Calculated properties

| Formula | System | Functional | Remark | Computed band gap [eV] |
|---|---|---|---|---|
| rutile TiO2 with 1 Zn_Ti and 2 H_i per 8-f.u. cell | lowest-energy config. found, stress = 0, SG Cm | HSE06 on r²SCAN+rVV10 geometries | not checked against measurements | 4.00 |